Calculated properties

We ran HSE06 on r²SCAN geometries on an O atom (bonded to 1 In, 2 Ga and 1 Zn; to 1 In and 2 Ga without the defect; 2.71 Å from the defect) at an O vacancy holding one H (charge -1; as H on metal; the missing O was bonded to 2 In and 2 Zn; nearest metals Zn at 1.6 Å, Zn at 2.2 Å, In at 2.3 Å, In at 2.6 Å and Zn at 3.1 Å) in InGaZnO4 in the amorphous phase (remark: such values missed their lab check; a learned potential made the glass; it may ionize in a larger cell; metals trap two of the electrons, and in HSE06 such forms are almost never as stable as charge +1; includes a lasting rearrangement of the glass) and found that its quadrupole coupling C_Q of ¹⁷O is 3.74 MHz.